DFT results

Compound & System & Method & Remark & Result \\
\hline
the aqueous cleavage of the Ge-O bond of Ge(OH)-OGeOH (a cluster model of GeO) by HF2⁻ & 3 further explicit waters, etchant at 1 mol/L, associative path & LC-ωPBE-D3(BJ)/SMD//B3LYP-D4 & this method missed its lab check & complexation free energy at 25 °C (reactant complex minus separated reactants) 31.3 kJ/mol; G(first intermediate, adduct) − G(separated reactants) at 25 °C -15.0 kJ/mol; ΔG‡(TS2, H transfer) measured from the separated reactants at 25 °C -7.7 kJ/mol; Gibbs energy ΔG of the 2nd intermediate (addition complex) relative to the infinitely separated reactants at 25 °C -16.9 kJ/mol; Gibbs energy of the third transition state relative to the separated reactants (2 Ge-O bonds form and Ge-O breaks, 25 °C) 33.7 kJ/mol; relative Gibbs energy of the post-reaction complex (25 °C, separated reactants as zero) -40.4 kJ/mol \\
*Mo(CH2CHCH2)4 → *Mo(CH2CHCH2)3(CH2CHCH) + *H on NH*-precovered Mo(110), 9.1 NH* nm⁻² & slab area 1.75 × 10⁻¹⁴ cm² per cell & rev-vdW-DF2 & this method missed its lab check on clean surfaces' barriers; the layer has a lower arrangement that the search missed; the layer rearranges into a higher form than its reference, and a lower one may exist; a lower path may have been missed; any barrier to entering the layer is left out & ETS − E(gas-phase reactant) -0.50 eV \\
cubic Sc2O3 & Ar_{i} & r2SCAN with HSE06 band edges & the carriers may be the host's own; a lower state may be missing; the guest may have taken a host atom's site & zero-phonon line energy E_ZPL for capture of an electron by the defect with charge +2 4.20 eV \\
amorphous Si2N2O with 1.7 NH2, 3.4 OH and 3.4 NH per nm² & reaction NH2* + MeOH → OMe* + NH3 (surface group's replacement), 1.18 nm² cell & r2SCAN+rVV10 & not checked against measurements; its edge-sharing tetrahedra may be unusually reactive; one patch of a glass that a learned potential made & barrier height measured from the separated reactants 0.32 eV; Eb,rev from an intermediate state 1.29 eV \\